First-principles data

When Pb [I41/amd, no. 141] is calculated with r²SCAN, the density of states within about 0.4 eV of the Fermi level is 0.548 states/eV per atom. When ordered Cd0.5Zn0.5Se [I-42d, no. 122] is calculated with r²SCAN, the lattice constant a is 5.925 Å and the lattice constant c is 11.66 Å.